DFT results

Q: What does DFT (r2SCAN) give for a (001) slab of Rb₂Ir₂PtGe₃ [P4̄2m]?
A: The vacuum work function is 1.76 eV.